First-principles data

tetragonal ZnIn2SnP4 (No. 121)
functional: HSE06
cell volume per atom: 24.2 Å³ per atom

orthorhombic Zr2SiGe (No. 31)
functional: r2SCAN
cell volume per atom: 18.2 Å³ per atom